DFT results

formula & method & log10(kf/s⁻¹) at 200 °C & log10(kf/s⁻¹) at 300 °C & log10(kf/s⁻¹) at 400 °C & log₁₀(k_−1/s⁻¹), reverse step, per site with θ = 1 for each reacting adsorbate, T = 300 °C \\
\hline
the reaction HCO* → CH* + O* on Ru(10-15) & harmonic transition-state theory on RPBE//rev-vdW-DF2 & 7.9 & 8.8 & 9.4 & -1.1 \\
decomposition of the BCl adsorbate to B and Cl adatoms on molybdenum (321) & harmonic transition-state theory on RPBE//rev-vdW-DF2 & 12.1 & 12.1 & 12.2 & 5.2 \\